DFT results

r2SCAN+rVV10 run on ZB AlN containing 8.33% magnesium and 4.17% tantalum (cation basis), 0 GPa, Al₄₂Mg₄Ta₂N₄₈ quasirandom supercell, single configuration (remark: the same calculation in HSE06 missed its lab check) finished: calculated bandgap (counting any defect levels) = 2.09 eV
r2SCAN meta-GGA run on BN (space group F-43m), interstitial O, neutral finished: on-site force constant of O along the softest direction = 13.8 eV/Å², on-site force constant of O along the intermediate principal axis = 43.2 eV/Å², on-site force constant of O along the stiffest direction = 76.0 eV/Å²
r2SCAN-D4//ωB97X-D3(BJ) run on dissociative electron ionisation of isolated TiCl₃(OAc) (products: TiCl₃, rearranged OAc⁺, 2 e⁻) (remark: not checked against measurements) finished: thermochemical threshold Eth(0 K) = 12.06 eV
PBE0-D3(BJ)//ωB97X-D3(BJ) run on gas-phase dissociative electron attachment e⁻ + Mg(NH2)(OtBu) → Mg(NH2)⁻ + OtBu (remark: not checked against measurements) finished: thermochemical threshold Eth(0 K) = 2.93 eV
ωB97X-D3(BJ) run on gaseous ZrCp(NH2)3⁺, doublet, cation of: triamido(cyclopentadienyl)zirconium finished: minimum Hirshfeld spin population on a single amido ligand = 0.02, maximum Hirshfeld spin population (α − β) of one NH₂ fragment = 0.79
r2SCAN + transition-state theory with r2SCAN vibrations run on ScSi (space group Cmcm), 0.2 at.% excess Sc (remark: this method missed its lab check on diffusion in compounds; a lower path may exist) finished: activation energy for net-transport (not tracer) diffusion of Si along the b axis at 300 °C = 3.79 eV, base-10 logarithm of the net-transport diffusion coefficient of silicon along [010], as distinct from its tracer value, in cm²/s at 100 °C = -52.6, base-10 logarithm of the net-transport diffusion coefficient of silicon along [010], as distinct from its tracer value, in cm²/s at 300 °C = -34.7, base-10 logarithm of the net-transport diffusion coefficient of silicon along [010], as distinct from its tracer value, in cm²/s at 400 °C = -29.8, pre-exponential factor of the net-transport (non-tracer) diffusion coefficient of Si along the b axis = 0.04 cm²/s, activation volume of the non-tracer, net-transport diffusivity of Si in the [010] direction = 0.84 atomic volumes
ωB97M-V//ωB97X-D3(BJ) run on gas-phase dissociation AuMe(CO)⁻ → Au(CO)⁻ + CH3 (remark: not checked against measurements) finished: dissociation energy D_0 = 2.09 eV
HSE06 hybrid DFT run on wurtzite ZnO (space group P63mc), vacancy of Zn, charge +1, spin 3/2, about C3v symmetry, nucleus: O with 3 Zn at 2.00 to 2.01 Å, with the most spin, mean of 3 alike finished: ¹⁷O HFC principal value Aii (lowest in magnitude) = 23.5 MHz, intermediate-magnitude principal value of the ¹⁷O hyperfine tensor = 23.5 MHz, oxygen-17 hyperfine interaction tensor eigenvalue farthest from zero = -100 MHz, core-polarisation term of the isotropic ¹⁷O HFCC = 35.6 MHz
r2SCAN meta-GGA run on Σ83 (119)[1-10] symmetric tilt grain boundary in diamond-cubic C (remark: a lower structure may exist) finished: minimum C-C separation = 1.44 angstrom
RPBE run on Al₃V (space group I4/mmm), Al self-interstitial, TiAl3 prototype, Pearson symbol tI8 (remark: the same calculation in r2SCAN missed its lab check on diffusion in compounds) finished: migration barrier perpendicular to the c axis = 0.76 eV, basal-plane diffusion activation energy Q, E_f + Em, stoichiometric composition at 300 °C = 5.45 eV
PBE0-D3(BJ)/SMD//B3LYP-D4 run on Si–O hydrolysis (cluster: Si(OH)₂F-OSiH₃, model for: SiO₂, reagent and solvent: water), model with 3 extra explicit waters, reacting associatively in pure water (remark: this method missed its lab check) finished: reactant-complex free energy at 25 °C, referenced to the free reactants = 3.1 kJ mol⁻¹, free energy of the Si–O bond-forming transition state TS1 relative to the isolated reactants at 25 °C = 39.2 kJ mol⁻¹, relative free energy ΔG of the adduct IM1 at 25 °C (separated reactants taken as zero) = 27.9 kJ mol⁻¹, relative free energy at 25 °C of the adduct formed as the second intermediate, with the sum of the isolated reactants set to zero = 42.9 kJ mol⁻¹, free energy of the third activated complex (H transfer) relative to the sum of the individual reactant free energies at 25 °C = 46.7 kJ mol⁻¹, Int3 adduct free energy vs. free reactants (25 °C) = 50.5 kJ mol⁻¹
ωB97X-D3(BJ) run on gas-phase protolysis ScCp3 + HCOOH → Sc(HCOO)Cp2 + CpH finished: distance between the Sc and C atoms of the reacting bond in the first reactant = 2.51 angstrom, BO_Mayer(Sc–C) of the reacting bond in reactant 1 = 1.66, Hirshfeld charge of Sc in the first reactant = 0.43 e, length of the hydrogen–oxygen bond that reacts in the second reactant = 0.97 angstrom, H-O Mayer BO (reacting bond, reactant 2) = 0.95